Calculated properties

## Ti3Ru4Al (space group R-3m)
PET-MAD-S 1.6 (machine-learned potential) results
volume: 14.2 Å³ per atom

## Cd3Hg2SeTe4 (space group R3m), -2.4% biaxial strain in the (10-10) plane
PBEsol results
volume: 32.3 Å³ per atom